Simulation summary

HSE06 gives the (100) surface of MoAl4 (I4/m) (13.1 Å film) a work function Φ of 4.64 eV.
MS-PBEl predicts that PbCdSn2TeSe3 (No. 47) has a volume per atom of 28.0 Å^3/atom.
r²SCAN predicts that Cr substituting for Mn in TiTaMn4 (F-43m) (1 in 16) (remark: doubtful: the cells may be in different spin or electronic states, so their differences needn't come from the stated change) has a unit cell dimension a of 6.916 Å, a mean dopant–neighbour distance over the 6 closest atoms of 2.395 Å and a relative variation of the volume per atom of 3.519 %.
rVV10 predicts that ordered MoSe1.25Te0.75 (No. 8) has a bulk elastic modulus of 45 GPa.
r2SCAN+rVV10+SOC predicts that the (110) surface of Zr5Zn (P4/mmm) (8.9 Å film) has a D(E) averaged from about 0.2 eV below to about 0.2 eV above E_F of 1.463 states/eV per atom.
GGA-PBEsol gives Sc substituting for Zr in ZrGe2N4 (Cc) (1 in 4) a computed gap between the highest occupied and lowest unoccupied levels of 0.000 eV.
GGA-PBEsol predicts that NbCu4 (No. 87) has a D(E) averaged from about 0.4 eV below to about 0.4 eV above E_F of 0.592 states/eV per atom.
PET-OMAD-S (machine-learned potential) gives a TiPt3(100) slab (No. 139) (7.8 Å film) a surface energy per unit area of 2.37 J m⁻².
GGA-PBEsol predicts that the (001) surface of PuSb (Fm-3m) (6.1 Å film) has a work function Φ of 4.52 eV.
HSE06 predicts that an ordered Ga0.4Al0.6P(11-20) slab (No. 160) (3.9 Å film) has a computed band gap of 2.88 eV.
HSE12s gives a BaAg2Bi2(100) slab (No. 129) (9.9 Å film) (remark: doubtful: it includes the strain energy of another functional's geometry) a surface energy per unit area of 0.57 J m⁻².
DD-r2SCANH predicts that lead incorporated on the silicon sublattice (Pb_Si) in β-yttrium pyrosilicate (No. 12) (1 in 6) has a computed largest eigenvalue gap in the neighborhood of the Fermi level of 6.567 eV and a computed gap between the highest occupied and lowest unoccupied levels of 6.567 eV.
r²SCAN predicts that a neutral vacancy on the silver sublattice (V_Ag) in Y4Ag (No. 139) (25-atom cell) has a D(E) averaged from about 0.4 eV below to about 0.4 eV above E_F of 1.488 states/eV per atom.
HSE06 predicts that the (100) surface of BaCrO4 (Pnma) (4.5 Å film) has a surface energy per unit area of 0.34 J m⁻².
HSE06 gives a Nb2IrSi2(100) slab (No. 127) (9.2 Å film) a computed band gap of 0.00 eV.
r²SCAN gives a Hf6AgSb2(10-10) slab (No. 189) (13.3 Å film) a work function Φ of 4.03 eV.
SCAN predicts that a neutral vacancy on the palladium sublattice (V_Pd) (site 2 of 2) in ordered PdSe0.5S1.5 (No. 7) (24-atom cell, from the pure elements) (remark: doubtful: it includes the strain energy of another functional's geometry) has a formation energy E_f of 1.96 eV.
r²SCAN gives a neutral Fe vacancy (4-fold site) in inverse spinel NiFe2O4 (Imma) (28-atom cell) a M_tot per cell of 39.97 μ_B and a maximum atom-resolved spin moment of 3.915 μ_B.
GGA-PBEsol gives FePtPdNi (No. 119) a D(E) averaged from about 0.2 eV below to about 0.2 eV above E_F of 0.976 states/eV per atom, a Fermi velocity averaged over the Fermi surface of 2.789 10⁵ m/s, a spin polarization near the Fermi level of -48.35 %, a modulus of rigidity (Hill average) of 96.44 GPa, an E_VRH of 253.0 GPa and a single-crystal elastic constant C11 of 312.1 GPa.
AM05 gives a Hf2NbMoC4(11-20) slab (No. 160) (4.8 Å film) (remark: doubtful: it includes the strain energy of another functional's geometry) a surface energy per unit area of 3.51 J m⁻².
r²SCAN gives Mo2Ru4CuAl (No. 166) a D(E) averaged from about 0.2 eV below to about 0.2 eV above E_F of 0.229 states/eV per atom.
PET-OMAD-S (machine-learned potential) gives the (100) surface of SrPdCuGe2 (I-4m2) (6.5 Å film) a surface energy per unit area of 0.98 J m⁻².
r²SCAN gives K4PtP2 (No. 166) a unit cell dimension a of 5.541 Å and a length of lattice vector c of 26.60 Å.
r2SCAN+SOC predicts that an ordered In0.5Al0.5Te(11-20) slab (No. 160) (10.1 Å film) has a valence band maximum below the vacuum level of 4.82 eV.
GAM predicts that MoSi3C4 (No. 42) has a computed band gap of 0.00 eV.
WC predicts that a neutral vacancy on the silicon sublattice (V_Si) (4-fold site) in Ba2ZnGa4Si3 (No. 115) (30-atom cell) has a D(E) averaged from about 0.4 eV below to about 0.4 eV above E_F of 0.293 states/eV per atom.
GGA-PBEsol predicts that a neutral selenium-on-indium antisite (Se_In) in a sheet of InSbSSe2 (35-atom cell) (remark: doubtful: the cell isn't fully relaxed) has a M_tot per cell of 0.992 μ_B and a maximum atom-resolved spin moment of 0.220 μ_B.
SOGGA gives a LaCu3P2(100) slab (No. 12) (19.8 Å film) a work function Φ of 3.53 eV.
HSE06 gives zirconium incorporated on the hafnium sublattice (Zr_Hf) (7-fold site) in Hf5AgSn3 (No. 193) (1 in 20) a D(E) averaged from about 0.4 eV below to about 0.4 eV above E_F of 0.529 states/eV per atom.
r²SCAN predicts that Mo2WMn6Si3 (No. 12) has a D(E) averaged from about 0.4 eV below to about 0.4 eV above E_F of 0.482 states/eV per atom, a modulus of rigidity (Hill average) of 149.3 GPa, an E_VRH of 380.6 GPa, a ΔH_mix relative to WMn2Si (P4/mmm) and MoMn2Si (P4/mmm) of 0.403 meV/atom, a Hill-averaged Poisson ratio of 0.275 and a v_L (polycrystal) of 7.230 km s⁻¹.
GGA-PBEsol gives a PtGaSi(100) slab (No. 129) (10.3 Å film) a surface energy per unit area of 1.28 J m⁻².
GGA-PBEsol gives a La2PdGa(110) slab (No. 123) (7.7 Å film) a work function Φ of 3.14 eV.